crystal & symmetry & system & method & remark & Arrhenius activation energy at 300 °C of the net-transport (not tracer) diffusivity of whole formula units (along b) [eV] & log10 of the net-transport (not tracer) diffusivity of whole formula units in cm²/s at 100 °C (along b) & log10 of the net-transport (not tracer) diffusivity of whole formula units in cm²/s at 300 °C (along b) & log10 of the net-transport (not tracer) diffusivity of whole formula units in cm²/s at 400 °C (along b) \\
\hline
Al$_{8}$Mo$_{3}$ intermetallic & C2/m, #12 & 0.2 at.% Al-rich, unit cell with β = 101° & PBEsol + transition-state theory with r2SCAN vibrations & the same calculation in r2SCAN missed its lab check on diffusion in compounds; a lower path may exist & 3.96 & -55.1 & -36.5 & -31.3 \\